Calculated properties

formula & space group & functional & Rh 4d PDOS at E_F (states/eV/Rh atom) & Pd 4d PDOS at E_F (states/eV/Pd atom) & Ag 4d PDOS at E_F (states/eV/Ag atom) \\
\hline
rhombohedral RhPd2Ag & R-3m & r2SCAN & 1.68 & 0.89 & 0.081 \\